r2SCAN+rVV10 gives the rhombohedral YKTe₂ (0001) surface [R3̄m, No. 166] a surface formation energy of 0.5 J/m^2.
DFT (r2SCAN) gives the (001) surface of Ti2TaNbC4 [I-4m2] a surface formation energy of 1.7 J/m^2.
DFT (r2SCAN) gives the tetragonal SnBeAg₂S₄ (101) surface [I4̄, No. 82] a surface formation energy of 0.4 J/m^2.
DFT-PBEsol gives the (001) surface of Ni4B3 [Pnma] (no spin) a surface formation energy of 2.7 J/m^2.
DFT (r2SCAN) gives the monoclinic Na₂₂Sb₇S₃₁ (100) surface [P2, No. 3] a surface formation energy of 0.2 J/m^2.
DFT (r2SCAN) gives the (01-13) surface of Tb4Zr2N5 [P-3m1] a surface formation energy of 1.3 J/m^2.
r2SCAN+rVV10 predicts that the monoclinic Cd₇Sb₂Te₄ (111̄) surface [C2/c, No. 15] (remark: perhaps lowered by a distortion) has a surface formation energy of 0.4 J/m^2.
r2SCAN+rVV10 gives the orthorhombic CoRb₂Se₂ (100) surface [Ibam, No. 72] a surface formation energy of 0.3 J/m^2.
DFT (r2SCAN) gives the monoclinic Ga₃Ba₂TlTe₂Se₆ (011) surface [P2/m, No. 10] (remark: perhaps lowered by a distortion) a surface formation energy of 0.3 J/m^2.
r2SCAN+rVV10 predicts that the rhombohedral ZrGaTe₃ (0001) surface [R3̄, No. 148] has a surface formation energy of 0.2 J/m^2.
DFT (r2SCAN) predicts that the monoclinic TiPbSiO₅ (100) surface [C2/c, No. 15] has a surface formation energy of 0.5 J/m^2.
DFT (r2SCAN) gives the rhombohedral GaCu₃Mg₂ (202̄5) surface [R3̄m, No. 166] a surface formation energy of 1.5 J/m^2.